Ru₂NiAl₃ (P4/mmm) (+1.6% strain applied along the [001] axis) was studied in MACE-MPA-0 (machine-learned potential), where its strain energy equals 2.838 meV/atom and its uniaxial stress (tension positive) equals 4.197 GPa.
NpSi₂ (C2/c) (+3% biaxial (010) strain at constant perpendicular cell length) was studied in PET-OMat-S (machine-learned potential), where its strain energy equals 22.77 meV/atom and its mean biaxial stress (tension positive) equals 6.071 GPa.
YbIn₂O₄ (C2/m) (shear strain of +1.5% between the [0001] and [1-100] directions) was studied in PET-OMat-S (machine-learned potential), where its strain energy equals 0.421 meV/atom and its shearing stress (τ) equals 0.575 GPa.
Ba₂SrIn₂As₄ (C2/m) (+2.4% isotropic strain within the (001) plane) was studied in PET-OMat-S (machine-learned potential), where its strain energy equals 6.655 meV/atom and its mean biaxial stress (tension positive) equals 1.331 GPa.